Calculations on FeCo5Ti6 in No. 71 with MACE-MPA-0 (machine-learned potential) yield a volume of 13.2 Å³/atom.
Calculations on CoZnCsH6 in No. 149 with DFT-LDA yield a hole mass (harmonic mean over directions) of 1.727 m_e, a shear modulus (Hill average) of 17.04 GPa, a Young's modulus (Hill average) of 45.34 GPa, an elastic constant C11 of 88.28 GPa and an elastic constant C12 of 38.27 GPa.
Calculations on Ge2SeTe in No. 31 with HSEsol yield a calculated band gap of 0.76 eV.
With GGA-PBEsol, we obtain for MgIrSrBa in No. 160 ((0001) plane strained biaxially by +1.2%) a density of states within about 0.2 eV of the Fermi level of 0.768 states/eV per atom, an energy relative to the unstrained cell of 2.519 meV/atom and a mean in-plane stress, positive in tension of 0.946 GPa.